{"formula": "the reaction C2H2* → 2 CH* on Ru(10-11)", "xc": "optB88-vdW//rev-vdW-DF2", "remark": "the same calculation in rev-vdW-DF2 missed its lab check", "activation barrier from the adsorbed reactant [eV]": 0.42, "energy of the transition state relative to the gas-phase reactant [eV]": -2.75}
{"formula": "LaF₃(0001)", "case": "reaction La* + 3 F* + NH3(g) → La vacancy + LaF3(NH3)(g) at a top La atom (originally bonded to 9 F), 1.33 nm² cell", "xc": "rev-vdW-DF2//r²SCAN+rVV10", "remark": "not checked against measurements", "overall reaction energy per atom removed [eV]": 4.42}